Task: estimate the SevenNet-0 (machine-learned potential) result for Ca2AlC4 [I4/mmm].
Answer: elastic constant C11 113.3 GPa, elastic constant C12 13.12 GPa, elastic constant C13 65.56 GPa, elastic constant C33 226.4 GPa and elastic constant C44 -45.94 GPa

Q: What does PBEsol give for LaNbSe4 [I41/a] (remark: doubtful: the cell is unstable against strain in DFT)?
A: The elastic constant C11 is 77.78 GPa, the elastic constant C12 is 47.33 GPa, the elastic constant C13 is 40.91 GPa, the elastic constant C33 is 65.65 GPa and the elastic constant C44 is 6.36 GPa.

Q: What does LDA give for VPt2Ga [Fm-3m] (at the lattice parameters of VNi2Ga) (remark: doubtful)?
A: The elastic constant C11 is 456.3 GPa, the elastic constant C12 is 665.0 GPa and the elastic constant C44 is 182.9 GPa.

Task: estimate the PBEsol result for W4GaC2As [P-6m2] (remark: doubtful: the cell is unstable against strain in DFT).
Answer: elastic constant C11 345.3 GPa, elastic constant C12 134.0 GPa, elastic constant C13 209.3 GPa, elastic constant C33 351.0 GPa and elastic constant C44 -47.72 GPa

Task: estimate the PBEsol result for CaBeSi [F-43m] (remark: doubtful: the cell is unstable against strain in DFT).
Answer: elastic constant C11 116.7 GPa, elastic constant C12 25.84 GPa and elastic constant C44 -5.57 GPa

Q: What does MACE-MPA-0 (machine-learned potential) give for Ba3PtO4 [I4/mmm]?
A: The elastic constant C11 is 169.0 GPa, the elastic constant C12 is 92.81 GPa, the elastic constant C13 is 24.69 GPa, the elastic constant C33 is 91.19 GPa and the elastic constant C44 is 0.14 GPa.

Task: estimate the PBEsol result for NaAlI4 [I-4].
Answer: elastic constant C11 5.22 GPa, elastic constant C12 3.53 GPa, elastic constant C13 4.73 GPa, elastic constant C33 5.52 GPa and elastic constant C44 0.92 GPa

Q: What does PBEsol give for Pb3HgS2Se2 [R3m] (remark: doubtful: the cell is unstable against strain in DFT)?
A: The elastic constant C11 is 58.04 GPa, the elastic constant C12 is 76.48 GPa, the elastic constant C13 is 48.24 GPa, the elastic constant C33 is 80.88 GPa and the elastic constant C44 is -18.56 GPa.

Task: estimate the PBEsol result for MoRhCu2 [P4/mmm] (remark: doubtful: the cell is unstable against strain in DFT).
Answer: elastic constant C11 305.8 GPa, elastic constant C12 200.8 GPa, elastic constant C13 202.6 GPa, elastic constant C33 225.8 GPa and elastic constant C44 98.95 GPa

Q: What does PET-OMAD-S (machine-learned potential) give for Ti2CN4 [P-3m1]?
A: The elastic constant C11 is 217.2 GPa, the elastic constant C12 is 183.2 GPa, the elastic constant C13 is 132.4 GPa, the elastic constant C33 is 343.8 GPa and the elastic constant C44 is -11.15 GPa.

Q: What does PBEsol give for Rh2PtAl3 [P4/mmm] (remark: doubtful: the cell is unstable against strain in DFT)?
A: The elastic constant C11 is 192.2 GPa, the elastic constant C12 is 275.6 GPa, the elastic constant C13 is 152.6 GPa, the elastic constant C33 is 334.7 GPa and the elastic constant C44 is 106.6 GPa.

Task: estimate the EAM (force field) result for D022 WNi3.
Answer: elastic constant C11 211.0 GPa, elastic constant C12 292.8 GPa, elastic constant C13 171.0 GPa, elastic constant C33 216.5 GPa and elastic constant C44 101.8 GPa

Q: What does PBEsol give for HfHgSe2 [P3m1]?
A: The elastic constant C11 is 79.94 GPa, the elastic constant C12 is 15.86 GPa, the elastic constant C13 is 2.52 GPa, the elastic constant C33 is 26.43 GPa and the elastic constant C44 is -2.12 GPa.

Q: What does PBEsol give for CaCdZn2Te4 [P-4m2] (remark: doubtful: the cell is unstable against strain in DFT)?
A: The elastic constant C11 is 63.26 GPa, the elastic constant C12 is 19.93 GPa, the elastic constant C13 is 34.59 GPa, the elastic constant C33 is 60.34 GPa and the elastic constant C44 is -10.42 GPa.

Task: estimate the PET-OMat-S (machine-learned potential) result for PbAl4Sb4S [R3m].
Answer: elastic constant C11 69.16 GPa, elastic constant C12 35.99 GPa, elastic constant C13 30.30 GPa, elastic constant C33 77.08 GPa and elastic constant C44 -0.30 GPa

Task: estimate the PET-OMat-S (machine-learned potential) result for Na2CdO2 [I4/mmm].
Answer: elastic constant C11 65.51 GPa, elastic constant C12 19.75 GPa, elastic constant C13 20.46 GPa, elastic constant C33 160.2 GPa and elastic constant C44 -2.06 GPa